Calculated properties

WC predicts that Ti4VPd3 (space group P4/mmm) has a calculated energy gap of 0.00 eV.
DFT (PBEsol) gives MgCN2 (space group P63/mmc) (at 4.5 GPa) a calculated energy gap of 3.45 eV.
hybrid DFT (HSE06) predicts that In2Al4P3As3 (space group No. 156) has a calculated energy gap of 2.06 eV.
hybrid DFT (HSE06) gives Al2O3 (space group No. 160) (+2.4% biaxial strain in the (10-10) plane, other dimensions held) a calculated energy gap of 5.64 eV. Experiment gives unstrained Al2O3 (phase not stated) a band gap of 9.0 eV.
HISS gives GaAlAs2 (space group No. 12) (on the lattice of GaAlP2) a calculated energy gap of 0.84 eV.
hybrid DFT (HSE06) gives Ir2CdAl (space group No. 65) a calculated energy gap of 0.00 eV.
DFT (PBEsol) predicts that ZnAlGaO4 (space group Imma) has a calculated energy gap of 3.16 eV.
AM05 gives TaNb2Si2 (space group No. 127) a calculated energy gap of 0.00 eV.
hybrid DFT (HSE06) gives LaMnCoP2 (space group No. 119) a calculated energy gap of 0.00 eV.
hybrid DFT (HSE06) gives CsRbLi2Hg2Te4 (space group No. 35) a calculated energy gap of 2.38 eV.
M05-2X predicts that beta-Y2Si2O7 (space group C2/m) (+1.5% biaxial strain in the (100) plane) has a calculated energy gap of 9.54 eV.
hybrid DFT (HSE06) predicts that YPdAs (space group No. 216) (on the lattice of YPdSb) has a calculated energy gap of 0.21 eV.
hybrid DFT (HSE06) predicts that Cd3PI3 (space group Pm) has a calculated energy gap of 2.28 eV.
hybrid DFT (HSE06) predicts that YInSc2Te2 (space group No. 99) (+0.8% biaxial strain in the (001) plane) has a calculated energy gap of 0.00 eV.
hybrid DFT (HSE06) predicts that Ir3Ga2Al (space group No. 123) (+0.75% biaxial strain in the (001) plane) has a calculated energy gap of 0.00 eV.
r2SCAN+D3(BJ) predicts that SiTe2 (space group Ibam) (at 6 GPa) has a calculated energy gap of 0.00 eV.
TASK gives PbTi2O5 (space group No. 59) (at 4.5 GPa) a calculated energy gap of 2.67 eV.
optB88-vdW gives CuInZrSe3 (space group No. 11) a calculated energy gap of 0.22 eV.
hybrid DFT (HSE06) predicts that Cd4HgS5 (space group No. 160) (at 8 GPa) has a calculated energy gap of 1.73 eV.
DFT (PBEsol) gives Ti3Al5 (space group Pmm2) a calculated energy gap of 0.00 eV.
GW (G₀W₀@PBEsol) gives SrCa2PbSe4 (space group No. 10) a calculated energy gap of 3.03 eV.
DFT-LDA predicts that In3GaSb4 (space group No. 115) has a calculated energy gap of 0.00 eV.
DFT (PBEsol) predicts that KTlS3 (space group No. 36) (+3.38% shear strain between [001] and [010]) has a calculated energy gap of 0.76 eV.
DFT (r2SCAN) gives cubic BaSnO3 a calculated energy gap of 1.56 eV. In experiments on BaSnO3 (Pm-3m), the band gap is 3.1 eV (perovskite).
DFT (r2SCAN) predicts that PdAl2 (space group No. 225) (+6.75% shear strain between [110] and [001]) has a calculated energy gap of 0.00 eV.
PBEsol+DMFT predicts that Ag2CoSnS4 (space group No. 121) has a calculated energy gap of 1.05 eV.
HISS gives In2PSb (space group No. 12) a calculated energy gap of 0.00 eV.
DD-PBE0 gives InAl2P3 (space group No. 119) (+2% biaxial strain in the (001) plane, other dimensions held) a calculated energy gap of 2.24 eV.
hybrid DFT (HSE06) gives ZnLaPtAu (space group No. 160) a calculated energy gap of 0.00 eV.
DFT-LDA gives CsTiO6Br (space group No. 149) (on the lattice of CsTiO6I) a calculated energy gap of 0.75 eV.
hybrid DFT (HSE06) predicts that AgAl7 (space group No. 69) has a calculated energy gap of 0.00 eV.
HSE06+D3(BJ) gives CdAl2SnO6 (space group No. 164) a calculated energy gap of 0.49 eV.